Relaxed structures from a DFT study of interstitial H near the interface of pseudomorphic Si on Si0.75Ge0.25(001)

They can include metastable forms and reference structures, such as a clean host or a free molecule. Learned potentials proposed many of the starting structures, and made any amorphous part.

A periodic cell (Ge30HSi210, charge +1), relaxed in HSE06:
241
Lattice="12.287 0 0 0 12.287 0 0 0 32.6992" pbc="T T T"
Si 7.988 0.606 0.688
Si 11.67 1.874 0.695
Si 3.065 3.062 0.713
Si 6.741 4.33 0.691
Ge 10.439 5.528 0.717
Si 1.847 6.748 0.711
Si 5.52 8.002 0.709
Ge 9.205 9.222 0.716
Ge 0.636 10.406 0.693
Si 4.309 11.674 0.717
Si 6.163 6.168 2.046
Ge 0.013 0.028 2.079
Si 3.693 1.228 2.071
Ge 7.378 2.467 2.074
Si 11.071 3.668 2.098
Si 2.428 4.896 2.052
Si 9.842 7.379 2.113
Si 1.243 8.558 2.101
Si 4.902 9.831 2.08
Si 8.549 11.082 2.08
Si 1.884 0.616 3.448
Si 5.52 1.812 3.442
Si 0.609 4.315 3.441
Ge 4.288 5.548 3.419
Si 7.985 6.773 3.418
Si 3.069 9.221 3.448
Si 6.732 10.449 3.443
Si 9.25 3.057 3.459
Si 11.69 7.966 3.458
Ge 10.402 11.676 3.479
Si 6.145 0.003 4.811
Ge 1.222 2.457 4.841
Ge 4.915 3.658 4.849
Ge 8.613 4.923 4.825
Si 0.006 6.133 4.829
Si 3.644 7.387 4.812
Si 7.363 8.595 4.76
Si 11.077 9.797 4.799
Si 2.492 11.076 4.795
Si 9.81 1.256 4.867
Si 7.961 0.646 6.184
Si 11.642 1.841 6.233
Si 3.059 3.075 6.248
Si 6.771 4.289 6.225
Si 10.482 5.512 6.214
Si 1.841 6.741 6.186
Ge 5.532 7.953 6.166
Ge 9.221 9.16 6.163
Ge 0.628 10.462 6.183
Si 4.302 11.723 6.161
Si 1.221 8.574 7.533
Ge 4.928 9.874 7.549
Si 0.001 0.026 7.595
Si 3.692 1.234 7.571
Si 7.373 2.459 7.572
Si 11.062 3.681 7.591
Si 2.453 4.92 7.575
Si 6.138 6.103 7.577
Si 9.814 7.31 7.57
Ge 8.62 11.075 7.563
Si 1.853 0.632 8.93
Si 5.529 1.868 8.92
Si 9.213 3.053 8.936
Si 0.622 4.301 8.942
Si 4.303 5.488 8.929
Si 7.979 6.703 8.915
Ge 11.664 7.984 8.944
Ge 3.035 9.225 8.941
Si 6.775 10.447 8.94
Si 10.475 11.678 8.964
Ge 6.175 0.022 10.305
Si 9.824 1.217 10.296
Si 1.269 2.471 10.288
Si 4.915 3.673 10.312
Si 8.567 4.881 10.282
Si 0.03 6.127 10.316
Ge 3.695 7.33 10.338
Ge 7.385 8.576 10.306
Si 11.056 9.848 10.342
Si 2.399 11.085 10.304
Si 8.028 0.625 11.704
Ge 11.702 1.804 11.662
Si 3.077 3.076 11.678
Si 6.755 4.287 11.67
Ge 10.417 5.553 11.653
Si 1.829 6.727 11.714
Si 5.553 7.939 11.715
Si 9.224 9.24 11.698
Si 0.615 10.432 11.689
Ge 4.262 11.681 11.682
Si 7.39 2.464 13.03
Si 9.787 7.399 13.049
Si 1.256 8.597 13.032
Si 3.646 1.246 13.06
Ge 11.059 3.683 13.082
Si 2.476 4.901 13.057
Si 6.16 6.11 13.063
Ge 4.928 9.797 13.094
Si 8.61 11.065 13.063
Si 0.013 12.239 13.073
Si 1.846 0.57 14.419
Ge 5.531 1.839 14.427
Si 9.177 3.085 14.429
Si 0.659 4.282 14.416
Si 4.315 5.514 14.418
Si 7.981 6.759 14.428
Ge 11.664 8.012 14.404
Si 10.451 11.656 14.414
Si 3.05 9.183 14.453
Si 6.797 10.448 14.453
Ge 9.807 1.221 15.8
Ge 1.246 2.43 15.811
Si 4.922 3.708 15.812
Si 8.581 4.913 15.782
Ge 0.024 6.117 15.805
Si 3.715 7.35 15.78
Si 7.382 8.597 15.797
Si 11.049 9.855 15.807
Si 2.458 11.037 15.795
Si 6.142 12.257 15.817
Si 10.422 5.472 17.142
Si 7.952 0.596 17.188
Si 11.665 1.832 17.194
Si 3.112 3.07 17.181
Si 6.76 4.308 17.163
Si 1.91 6.726 17.156
Si 5.538 7.987 17.151
Si 9.22 9.219 17.155
Si 0.607 10.451 17.151
Si 4.293 11.657 17.157
Si 3.703 1.218 18.519
Si 7.362 2.46 18.521
Si 11.049 3.67 18.536
Si 2.482 4.899 18.535
Si 6.146 6.149 18.517
Si 9.783 7.325 18.459
Si 1.302 8.598 18.459
Si 4.912 9.822 18.514
Si 8.58 11.043 18.531
Si 0.013 12.281 18.533
Si 11.783 7.671 19.639
Si 1.857 0.612 19.874
Si 5.53 1.844 19.882
Si 9.196 3.09 19.878
Si 0.632 4.256 19.865
Si 4.315 5.526 19.884
Si 7.979 6.761 19.886
Si 3.084 9.209 19.888
Si 6.741 10.447 19.883
Si 10.41 11.753 19.858
H 11.357 8.923 20.525
Si 6.14 0.005 21.235
Si 1.239 2.438 21.238
Si 4.918 3.685 21.236
Si 8.588 4.922 21.235
Si 3.697 7.367 21.233
Si 7.358 8.61 21.227
Si 2.468 11.064 21.225
Si 9.808 1.274 21.252
Si 0.03 6.064 21.259
Si 10.952 10.141 21.468
Si 7.973 0.624 22.595
Si 11.672 1.859 22.589
Si 3.073 3.079 22.587
Si 6.753 4.304 22.593
Si 10.43 5.532 22.584
Si 1.857 6.766 22.588
Si 5.528 7.989 22.593
Si 0.663 10.491 22.646
Si 4.301 11.68 22.591
Si 9.147 9.223 22.65
Si 3.684 1.238 23.941
Si 7.367 2.466 23.947
Si 11.057 3.698 23.946
Si 2.457 4.92 23.943
Si 6.141 6.147 23.942
Si 4.912 9.836 23.939
Si 12.286 0.043 23.976
Si 9.836 7.372 23.952
Si 1.222 8.598 23.951
Si 8.575 11.091 23.98
Si 1.852 0.639 25.311
Si 5.524 1.85 25.294
Si 9.213 3.077 25.294
Si 0.614 4.313 25.295
Si 4.299 5.535 25.292
Si 7.984 6.759 25.294
Si 11.67 7.994 25.305
Si 3.071 9.223 25.292
Si 6.736 10.453 25.314
Si 10.44 11.685 25.311
Si 4.911 3.692 26.643
Si 8.597 4.916 26.646
Si 3.683 7.378 26.64
Si 7.372 8.604 26.645
Si 2.455 11.067 26.644
Si 6.131 0.012 26.655
Si 9.826 1.242 26.657
Si 1.228 2.478 26.656
Si 12.285 6.149 26.651
Si 11.056 9.838 26.652
Si 7.979 0.621 27.999
Si 11.674 1.856 28.002
Si 3.074 3.085 28.001
Si 6.752 4.302 27.995
Si 10.439 5.531 27.996
Si 1.844 6.768 27.994
Si 5.527 7.987 27.988
Si 9.211 9.222 27.998
Si 0.616 10.452 27.995
Si 4.291 11.681 28.002
Si 0.004 0.008 29.344
Si 7.363 2.461 29.349
Si 2.459 4.928 29.346
Si 6.133 6.145 29.342
Si 9.822 7.373 29.341
Si 1.232 8.61 29.344
Si 4.916 9.83 29.337
Si 8.598 11.067 29.347
Si 3.681 1.24 29.351
Si 11.056 3.695 29.356
Si 1.843 0.62 30.7
Si 5.523 1.848 30.707
Si 9.207 3.072 30.697
Si 0.621 4.31 30.696
Si 4.295 5.536 30.704
Si 7.974 6.762 30.686
Si 11.67 7.986 30.68
Si 3.082 9.214 30.692
Si 6.751 10.449 30.691
Si 10.447 11.685 30.689
Si 1.229 2.465 32.048
Si 8.571 4.915 32.03
Si 0.019 6.159 32.038
Si 7.341 8.597 32.034
Si 11.054 9.829 32.012
Si 2.497 11.066 32.032
Si 6.142 0 32.051
Si 9.832 1.233 32.051
Si 4.9 3.692 32.057
Si 3.683 7.377 32.061

A periodic cell (Ge30HSi210, net moment 1 μB), relaxed in HSE06:
241
Lattice="12.287 0 0 0 12.287 0 0 0 32.6992" pbc="T T T"
Si 7.987 0.608 0.684
Si 11.668 1.877 0.691
Si 3.063 3.064 0.709
Si 6.739 4.332 0.687
Ge 10.438 5.53 0.713
Si 1.846 6.751 0.707
Si 5.52 8.005 0.705
Ge 9.204 9.224 0.711
Ge 0.635 10.408 0.688
Si 4.308 11.677 0.713
Si 2.427 4.898 2.048
Si 6.162 6.171 2.042
Ge 0.012 0.03 2.075
Si 3.693 1.23 2.067
Ge 7.377 2.469 2.07
Si 11.069 3.67 2.095
Si 9.841 7.381 2.11
Si 1.242 8.56 2.098
Si 4.902 9.833 2.077
Si 8.548 11.084 2.076
Si 1.883 0.616 3.445
Si 5.52 1.812 3.439
Si 0.608 4.316 3.438
Ge 4.288 5.548 3.416
Si 7.985 6.774 3.415
Si 3.069 9.221 3.445
Si 6.732 10.45 3.44
Si 9.249 3.058 3.456
Si 11.69 7.967 3.455
Ge 10.401 11.676 3.476
Si 6.145 0.003 4.808
Ge 1.222 2.457 4.838
Ge 4.915 3.658 4.846
Ge 8.613 4.924 4.823
Si 0.006 6.133 4.826
Si 3.644 7.386 4.81
Si 7.363 8.595 4.757
Si 11.076 9.798 4.797
Si 2.491 11.076 4.792
Si 9.81 1.256 4.865
Si 7.961 0.645 6.182
Si 11.643 1.839 6.231
Si 3.06 3.074 6.246
Si 6.772 4.287 6.224
Si 10.483 5.511 6.213
Si 1.841 6.74 6.185
Ge 5.532 7.951 6.164
Ge 9.222 9.159 6.162
Ge 0.628 10.46 6.182
Si 4.303 11.722 6.159
Si 1.221 8.572 7.532
Ge 4.928 9.872 7.548
Si 0.002 0.025 7.594
Si 3.692 1.232 7.57
Si 7.374 2.458 7.571
Si 11.064 3.679 7.589
Si 2.454 4.918 7.574
Si 6.139 6.101 7.576
Si 9.814 7.308 7.57
Ge 8.621 11.074 7.563
Si 1.854 0.629 8.929
Si 5.53 1.865 8.919
Si 9.216 3.049 8.935
Si 0.623 4.298 8.942
Si 4.304 5.486 8.929
Si 7.98 6.7 8.914
Ge 11.665 7.981 8.944
Ge 3.036 9.222 8.941
Si 6.775 10.443 8.939
Si 10.476 11.675 8.964
Ge 6.175 0.017 10.304
Si 9.825 1.213 10.296
Si 1.27 2.467 10.288
Si 4.916 3.669 10.312
Si 8.571 4.877 10.28
Si 0.031 6.123 10.317
Ge 3.696 7.327 10.339
Ge 7.387 8.573 10.306
Si 11.058 9.845 10.344
Si 2.4 11.082 10.305
Si 8.028 0.617 11.703
Ge 11.703 1.8 11.664
Si 3.078 3.071 11.679
Si 6.759 4.281 11.667
Ge 10.419 5.548 11.656
Si 1.83 6.723 11.716
Si 5.555 7.934 11.716
Si 9.226 9.235 11.701
Si 0.617 10.428 11.692
Ge 4.263 11.677 11.685
Si 7.39 2.455 13.027
Si 1.257 8.593 13.036
Si 3.646 1.242 13.063
Ge 11.061 3.678 13.085
Si 2.478 4.896 13.058
Si 6.166 6.103 13.06
Si 9.79 7.395 13.052
Ge 4.93 9.792 13.098
Si 8.613 11.06 13.066
Si 0.014 12.234 13.077
Si 1.847 0.565 14.424
Ge 5.532 1.833 14.429
Si 9.174 3.073 14.425
Si 0.66 4.28 14.419
Si 4.323 5.508 14.412
Si 7.984 6.752 14.43
Ge 11.667 8.006 14.409
Si 10.453 11.649 14.421
Si 3.053 9.177 14.457
Si 6.801 10.442 14.457
Ge 9.809 1.216 15.805
Ge 1.244 2.428 15.816
Si 4.924 3.704 15.814
Si 8.584 4.9 15.775
Ge 0.026 6.112 15.813
Si 3.723 7.338 15.774
Si 7.39 8.591 15.802
Si 11.052 9.849 15.815
Si 2.457 11.031 15.799
Si 6.145 12.252 15.82
Si 10.416 5.469 17.141
Si 5.542 7.982 17.15
Si 7.953 0.593 17.194
Si 11.664 1.829 17.202
Si 3.113 3.068 17.184
Si 6.763 4.306 17.161
Si 1.918 6.727 17.153
Si 9.224 9.211 17.166
Si 0.61 10.441 17.162
Si 4.294 11.651 17.159
Si 3.701 1.212 18.52
Si 7.365 2.462 18.523
Si 11.05 3.673 18.537
Si 2.478 4.898 18.535
Si 6.152 6.148 18.518
Si 9.801 7.312 18.457
Si 1.299 8.576 18.455
Si 4.913 9.817 18.517
Si 8.59 11.043 18.535
Si 0.006 12.273 18.536
Si 11.796 7.637 19.617
Si 1.857 0.596 19.873
Si 5.53 1.844 19.881
Si 9.194 3.103 19.882
Si 0.633 4.248 19.871
Si 4.315 5.525 19.88
Si 7.986 6.776 19.88
Si 3.077 9.204 19.882
Si 6.744 10.448 19.881
Si 10.408 11.762 19.872
H 11.365 8.91 20.545
Si 6.14 0.007 21.235
Si 9.807 1.282 21.241
Si 1.241 2.424 21.23
Si 4.917 3.686 21.233
Si 8.588 4.939 21.231
Si 0.033 6.054 21.237
Si 3.693 7.367 21.229
Si 7.365 8.616 21.23
Si 2.462 11.051 21.226
Si 10.938 10.177 21.485
Si 7.978 0.625 22.59
Si 11.671 1.856 22.583
Si 3.071 3.077 22.581
Si 6.754 4.311 22.586
Si 10.438 5.541 22.576
Si 1.846 6.767 22.578
Si 5.527 7.995 22.585
Si 0.645 10.506 22.645
Si 4.295 11.682 22.585
Si 9.149 9.247 22.651
Si 3.682 1.24 23.937
Si 7.367 2.469 23.938
Si 11.057 3.701 23.933
Si 2.454 4.923 23.932
Si 6.14 6.153 23.935
Si 9.832 7.383 23.936
Si 1.218 8.607 23.934
Si 4.908 9.841 23.936
Si 0.004 0.046 23.974
Si 8.567 11.091 23.979
Si 1.848 0.653 25.312
Si 5.523 1.856 25.288
Si 9.214 3.081 25.284
Si 0.612 4.319 25.286
Si 4.296 5.541 25.284
Si 7.985 6.767 25.284
Si 11.667 8.001 25.291
Si 3.063 9.229 25.282
Si 6.727 10.466 25.314
Si 10.438 11.69 25.299
Si 9.825 1.245 26.648
Si 4.909 3.699 26.636
Si 8.596 4.922 26.636
Si 12.282 6.157 26.639
Si 3.679 7.385 26.631
Si 7.368 8.611 26.636
Si 11.053 9.845 26.643
Si 2.452 11.075 26.637
Si 6.121 0.021 26.655
Si 1.23 2.49 26.655
Si 7.976 0.627 27.992
Si 11.671 1.862 27.996
Si 3.074 3.095 27.998
Si 6.751 4.308 27.986
Si 10.438 5.536 27.987
Si 1.841 6.773 27.986
Si 5.524 7.992 27.98
Si 9.209 9.227 27.989
Si 0.613 10.457 27.987
Si 4.284 11.688 28.001
Si 0.002 0.013 29.337
Si 3.676 1.247 29.349
Si 7.361 2.466 29.343
Si 11.054 3.7 29.349
Si 2.458 4.936 29.343
Si 6.131 6.15 29.335
Si 9.82 7.378 29.333
Si 1.23 8.615 29.337
Si 4.914 9.835 29.33
Si 8.595 11.071 29.34
Si 1.839 0.625 30.696
Si 5.521 1.853 30.702
Si 9.205 3.077 30.691
Si 0.619 4.315 30.691
Si 4.295 5.542 30.7
Si 7.972 6.766 30.679
Si 11.668 7.989 30.673
Si 3.08 9.218 30.687
Si 6.75 10.453 30.685
Si 10.445 11.689 30.682
Si 6.14 0.003 32.045
Si 9.83 1.236 32.046
Si 1.226 2.47 32.044
Si 8.569 4.919 32.025
Si 0.018 6.163 32.033
Si 7.339 8.601 32.028
Si 11.053 9.833 32.005
Si 2.495 11.069 32.027
Si 4.898 3.695 32.053
Si 3.683 7.381 32.057

A periodic cell (Ge30HSi210, charge -1), relaxed in HSE06:
241
Lattice="12.287 0 0 0 12.287 0 0 0 32.6992" pbc="T T T"
Si 7.986 0.602 0.682
Si 11.669 1.871 0.688
Si 3.062 3.059 0.707
Si 6.738 4.327 0.684
Ge 10.437 5.525 0.71
Si 1.844 6.746 0.704
Si 5.517 7.999 0.703
Ge 9.202 9.219 0.709
Ge 0.633 10.402 0.685
Si 4.307 11.671 0.711
Si 2.426 4.895 2.047
Si 6.161 6.166 2.041
Ge 0.012 0.025 2.075
Si 3.692 1.226 2.067
Ge 7.376 2.465 2.069
Si 11.069 3.666 2.093
Si 9.84 7.377 2.109
Si 1.241 8.556 2.097
Si 4.9 9.829 2.076
Si 8.547 11.08 2.076
Si 1.881 0.615 3.447
Si 5.518 1.812 3.44
Si 0.606 4.315 3.439
Ge 4.286 5.548 3.417
Si 7.983 6.773 3.416
Si 3.067 9.22 3.446
Si 6.73 10.449 3.441
Si 9.248 3.057 3.456
Si 11.688 7.966 3.457
Ge 10.4 11.676 3.478
Si 6.143 0.003 4.811
Ge 1.22 2.457 4.841
Ge 4.913 3.658 4.849
Ge 8.612 4.924 4.825
Si 0.005 6.134 4.829
Si 3.643 7.388 4.813
Si 7.362 8.595 4.76
Si 11.075 9.798 4.8
Si 2.49 11.077 4.795
Si 9.809 1.257 4.867
Si 7.959 0.649 6.187
Si 11.639 1.843 6.236
Si 6.769 4.291 6.228
Si 10.48 5.515 6.216
Si 1.839 6.744 6.189
Ge 5.53 7.957 6.169
Ge 9.219 9.163 6.166
Ge 0.626 10.464 6.187
Si 4.301 11.725 6.164
Si 3.057 3.077 6.251
Si 1.22 8.576 7.539
Si -0.001 0.03 7.6
Si 3.69 1.237 7.576
Si 7.371 2.463 7.577
Si 11.06 3.684 7.596
Si 2.452 4.923 7.58
Si 6.137 6.107 7.58
Si 9.813 7.313 7.575
Ge 4.927 9.878 7.556
Ge 8.619 11.079 7.569
Si 1.851 0.637 8.938
Si 5.527 1.874 8.928
Si 9.211 3.058 8.943
Si 0.62 4.306 8.949
Si 4.303 5.495 8.935
Si 7.978 6.708 8.921
Si 6.774 10.453 8.95
Ge 11.663 7.988 8.952
Ge 3.034 9.229 8.95
Si 10.473 11.683 8.973
Ge 6.174 0.03 10.317
Si 9.822 1.223 10.306
Si 1.266 2.477 10.298
Si 4.914 3.681 10.321
Si 8.567 4.888 10.291
Si 0.028 6.131 10.326
Ge 7.385 8.581 10.315
Si 2.398 11.09 10.315
Ge 3.695 7.334 10.35
Si 11.056 9.854 10.353
Si 8.026 0.636 11.72
Ge 11.698 1.811 11.676
Si 3.074 3.088 11.686
Si 6.754 4.296 11.682
Ge 10.416 5.56 11.667
Si 1.826 6.734 11.727
Si 5.554 7.944 11.729
Si 9.223 9.245 11.711
Si 0.614 10.437 11.702
Ge 4.261 11.686 11.695
Si 7.394 2.48 13.05
Si 1.251 8.603 13.049
Si 3.646 1.26 13.065
Ge 11.057 3.69 13.099
Si 2.472 4.91 13.074
Si 6.162 6.117 13.08
Si 9.789 7.407 13.066
Ge 4.929 9.801 13.11
Si 8.607 11.073 13.073
Si 0.011 12.244 13.087
Si 1.85 0.583 14.425
Ge 5.529 1.85 14.438
Si 0.652 4.297 14.436
Si 4.312 5.528 14.434
Si 7.984 6.766 14.448
Ge 11.662 8.019 14.429
Si 10.446 11.659 14.428
Si 9.177 3.109 14.458
Si 3.05 9.188 14.468
Si 6.801 10.448 14.47
Ge 9.806 1.23 15.811
Ge 1.241 2.439 15.823
Si 4.921 3.719 15.828
Si 8.605 4.943 15.826
Ge 0.007 6.12 15.838
Si 3.707 7.357 15.805
Si 7.399 8.603 15.821
Si 11.034 9.862 15.83
Si 2.459 11.052 15.797
Si 6.14 12.264 15.824
Si 0.611 10.462 17.143
Si 7.949 0.599 17.196
Si 11.66 1.842 17.209
Si 3.106 3.085 17.196
Si 6.763 4.322 17.174
Si 10.412 5.555 17.224
Si 1.887 6.757 17.176
Si 5.544 7.994 17.161
Si 9.232 9.183 17.205
Si 4.296 11.657 17.165
Si 3.695 1.22 18.523
Si 7.364 2.465 18.526
Si 11.041 3.69 18.534
Si 2.463 4.917 18.546
Si 6.157 6.16 18.533
Si 1.271 8.624 18.464
Si 4.918 9.825 18.53
Si 8.596 11.046 18.524
Si -0.001 12.28 18.537
Si 9.952 7.416 18.626
Si 1.851 0.606 19.88
Si 5.529 1.84 19.883
Si 9.202 3.081 19.887
Si 0.607 4.275 19.878
Si 4.312 5.533 19.885
Si 8.02 6.782 19.856
Si 3.064 9.211 19.869
Si 6.76 10.44 19.877
Si 10.422 11.689 19.876
Si 11.947 8.078 20.078
H 0.973 8.516 21.07
Si 9.819 1.24 21.231
Si 1.228 2.443 21.228
Si 4.907 3.682 21.232
Si 8.58 4.93 21.223
Si 3.668 7.37 21.224
Si 7.358 8.592 21.227
Si 2.45 11.046 21.224
Si 6.142 12.281 21.23
Si 12.282 6.077 21.255
Si 11.013 9.88 21.255
Si 7.982 0.61 22.583
Si 11.668 1.84 22.583
Si 3.064 3.072 22.584
Si 6.75 4.299 22.579
Si 10.423 5.51 22.582
Si 1.825 6.758 22.57
Si 5.514 7.979 22.571
Si 9.185 9.222 22.584
Si 0.601 10.435 22.568
Si 4.29 11.671 22.573
Si 3.679 1.226 23.928
Si 7.368 2.455 23.93
Si 11.05 3.68 23.937
Si 2.458 4.922 23.929
Si 6.135 6.142 23.93
Si 9.826 7.372 23.922
Si 1.215 8.598 23.92
Si 4.904 9.825 23.925
Si 8.589 11.058 23.943
Si 0.004 12.283 23.93
Si 1.835 0.623 25.284
Si 5.522 1.841 25.278
Si 9.21 3.062 25.286
Si 0.614 4.301 25.278
Si 4.297 5.522 25.284
Si 7.984 6.755 25.274
Si 11.668 7.986 25.28
Si 3.057 9.214 25.274
Si 6.743 10.443 25.284
Si 10.443 11.675 25.281
Si 6.131 -0.001 26.634
Si 9.823 1.223 26.64
Si 1.225 2.463 26.636
Si 4.913 3.683 26.633
Si 8.594 4.91 26.63
Si 12.28 6.142 26.63
Si 3.68 7.372 26.623
Si 7.368 8.597 26.627
Si 11.052 9.829 26.63
Si 2.452 11.061 26.626
Si 7.975 0.61 27.985
Si 11.67 1.845 27.986
Si 3.07 3.075 27.984
Si 6.753 4.294 27.985
Si 10.437 5.523 27.98
Si 1.839 6.76 27.977
Si 5.524 7.981 27.973
Si 9.209 9.216 27.98
Si 0.611 10.445 27.977
Si 4.289 11.674 27.984
Si 0.001 -0.001 29.331
Si 3.68 1.232 29.338
Si 7.363 2.452 29.338
Si 11.053 3.686 29.341
Si 2.456 4.92 29.331
Si 6.131 6.139 29.329
Si 9.819 7.367 29.326
Si 1.229 8.603 29.328
Si 4.913 9.824 29.323
Si 8.594 11.058 29.336
Si 1.84 0.614 30.688
Si 5.52 1.843 30.696
Si 9.206 3.065 30.687
Si 0.618 4.304 30.684
Si 4.292 5.531 30.692
Si 7.972 6.757 30.675
Si 11.668 7.98 30.668
Si 3.078 9.209 30.68
Si 6.748 10.443 30.681
Si 10.444 11.679 30.678
Si 9.831 1.227 32.044
Si 1.228 2.46 32.038
Si 4.898 3.688 32.048
Si 8.569 4.911 32.021
Si 0.017 6.154 32.028
Si 7.338 8.592 32.025
Si 11.052 9.824 32.002
Si 2.495 11.061 32.023
Si 6.139 12.282 32.043
Si 3.681 7.372 32.051
